DFT results

Calculations on triclinic NaAgI6 in P-1, triclinic (+1.5% biaxial strain in the (001) plane) with DFT (PBEsol) yield an average electron effective mass of 0.81 m₀.
With CAM-B3LYP, we obtain for Mg2HgS2Te in Cmc21 a computed Eg (direct) of 5.130 eV.
Calculations on orthorhombic RuIr4Ni in Amm2, orthorhombic with SevenNet-l3i5 (machine-learned potential) yield a mean atomic volume of 14.1 Å^3/atom.
Calculations on rhombohedral Sr3B2O6 in R-3c, rhombohedral with DFT (r2SCAN) yield a K0 of 83 GPa.